Within SevenNet-l3i5 (machine-learned potential), Ba1 Ga2 O7 P2 [#155] is found to have a lowest zone-center optical phonon frequency (negative if imaginary) of -33.06 cm-1. Within DFT-LDA, the Ti-Cr-Fe compound Ti<sub>4</sub>CrFe<sub>3</sub> [#123] is found to have a DOS within ~0.2 eV of E<sub>F</sub> of 0.676 states/eV per atom.